Calculated properties

When the (11$\bar{2}$0) facet of trigonal InAl$_2$Sb$_3$ (No. 156) (film thickness 9.0 Å) is calculated with HSE06@PBE, the ionization potential is 5.1 eV.

We ran WC on a sheet of 3R-MoSSe (R3m) (2 layers) (remark: doubtful) and found that its ionization potential is 4.5 eV.

We ran PBEsol on the (1 0 0) facet of orthorhombic BiTaTe$_4$ (No. 31) (film thickness 7.7 Å) and found that its ionization potential is 4.8 eV.

When the (0 0 1) facet of rock-salt cadmium sulfide (No. 225) (film thickness 10.8 Å) is calculated with PBE, the ionization potential is 5.2 eV. Experiment gives CdS (P63mc) an ionisation energy of 7.21 eV.

We ran rev-vdW-DF2 on the (1 1 0) facet of cubic TiPtSi (No. 216) (film thickness 10.4 Å) and found that its ionization potential is 4.4 eV.

When a 2D form of monoclinic PbSnO$_2$ (No. 11) (number of layers: 2) is calculated with rev-vdW-DF2, the ionization potential is 4.5 eV.

We ran PBE0@PBE on the (1 0 1) facet of tetragonal Ca$_4$SiGe (No. 123) (film thickness 12.3 Å) and found that its ionization potential is 3.4 eV.

When the (11-20) surface of CuPt-ordered In2PAs (R3m) (4.2 Å film) is calculated with PBE, the ionization potential is 5.3 eV.

When a neutral Te vacancy defect in a sheet of Sb$_2$SeTe$_2$ (supercell of 35 atoms) is calculated with HSEsol, the ionization potential is 4.9 eV.

We ran PBEsol on a 2D form of monoclinic hafnium trisulfide (No. 11) (1 ML) and found that its ionization potential is 5.9 eV.

When the (1 1 0) facet of orthorhombic GeSiO$_4$ (No. 20) (film thickness 5.1 Å) is calculated with HSE06@PBE, the ionization potential is 9.8 eV.

We ran PBE on the (0001) facet of alpha-quartz germanium dioxide (No. 154) (film thickness 7.6 Å) and found that its ionization potential is 8.2 eV.

We ran PBEsol on the (11$\bar{2}$0) facet of trigonal SnGe$_2$SeTe$_2$ (No. 156) (film thickness 8.3 Å) and found that its ionization potential is 4.7 eV.

When the (10$\bar{1}$0) facet of hexagonal indium nitride (film thickness 12.3 Å) is calculated with PBEsol, the ionization potential is 5.2 eV.

When a 2D form of rhombohedral InGaSSe (No. 160) (1 ML) is calculated with r²SCAN+D3(BJ) (remark: doubtful), the ionization potential is 6.7 eV.

When the (100) surface of orthorhombic ZnSiN2 (Pna21) (5.2 Å film) is calculated with PBEsol, the ionization potential is 5.6 eV.